{"compound": "the gas-phase ligand exchange SiBr4 + Zn(C2H5)2 → SiBr3CH2CH3 + Zn(C2H5)Br", "method": "CCSD(T)//ωB97X-D3(BJ)", "remark": "not checked against measurements", "Δ_rH(298 K) [kJ/mol]": -122.6}
{"compound": "rutile-phase TiO2 with 3 substitutional Ge on the Ti sublattice per 8-formula-unit supercell", "system": "one quasi-random cell, stress-free, space group C2/m, the ideal rutile cell's axes a ≤ b, single domain at 0 K and fixed strain", "method": "r²SCAN+rVV10 with PBEsol's Born charges and ε∞", "remark": "this method missed its lab check; undoped rutile TiO2 comes out much too soft", "ε_r along b between E = −1 and +1 MV/cm": 56.2, "electric-field-induced polarisation in the b direction under 1 MV/cm [μC/cm2]": 4.89, "b-axis energy storage density (ESD) at 1 MV/cm [J/cm³]": 2.42}
{"compound": "amorphous Al2O3 with 7.2 OH per nm²", "system": "reaction MoCl5 → MoCl4* + Cl* at a full inhibitor layer of trichloro(propyl)silane (bound by Si(nPr)Cl3 + H* → SiC3H7Cl2* + HCl; 2.7 per nm²), less one molecule per cell,, 1.11 nm² cell, gas at 10 Pa", "method": "transition-state theory on optB88-vdW//r²SCAN+rVV10", "remark": "not checked against measurements; one patch of a glass that a learned potential made; the slab has a lower form; with estimated vibrations", "log10[k(400 °C)/s⁻¹] for the adsorbed precursor state reacting": 2.1}
{"compound": "GaAs", "space_group": "F-43m", "system": "ordered alloy with Y on 1 of 8 Ga sites, Ga7YAs8 (F-43m), uncharged cell, stretched in the [111] direction with all other strains free to relax", "method": "r2SCAN meta-GGA", "elastic strain energy per atom under a tensile strain of 1% [meV/atom]": 0.7, "elastic strain energy per atom under a tensile strain of 2.5% [meV/atom]": 4.1, "elastic strain energy per atom under a tensile strain of 5% [meV/atom]": 16.5, "elastic strain energy per atom under a tensile strain of 7.5% [meV/atom]": 36.4, "elastic strain energy per atom under a tensile strain of 10% [meV/atom]": 62.3, "elastic strain energy per atom under a tensile strain of 12.5% [meV/atom]": 91.6}
{"compound": "gas-phase ion-pair formation e⁻ + AlH2(OEt) → AlH2⁻ + OEt⁺ (rearranged) + e⁻", "method": "PBE0-D3(BJ)//ωB97X-D3(BJ)", "remark": "not checked against measurements", "thermochemical threshold E_th(0 K) [eV]": 10.03}
{"compound": "4H-SiC", "system": "pair made of a Ge substitutional on Si and a C monovacancy (Ge_Si–V_C), 4H polytype, charge +1, spin 1/2, on the hexagonal site of Si and the quasi-cubic site of C, about Cs symmetry, nucleus: Ge with 3 C at 1.95 to 2.01 Å, part of the defect, 3.12 Å from the atom with the most spin", "method": "DD-PBE0 on HSE06 geometries", "nuclear quadrupole coupling constant C_Q of ⁷³Ge [MHz]": -43.3, "integrated spin magnetization in the atom's Voronoi volume [electrons]": 0.141}
{"compound": "m-ZrO2 (-101) slab in vacuum (P21/c, 8 cation layers)", "system": "HCl uptake: 1 per 35 Å² per face", "method": "r²SCAN+rVV10", "remark": "not checked against measurements; sensitive to the arrangement of H", "absolute vacuum-level difference between the two surfaces [eV]": 0.00, "ionisation energy change ΔIE from the bare film (bulk band-edge reference, two-face average) [eV]": 1.48}
{"compound": "free-standing monolayer 1T-TiS2 with two S vacancies, one in each face and as close as they can be", "system": "2D periodic supercell with 46 atoms", "method": "r²SCAN+rVV10", "work function [eV]": 5.61}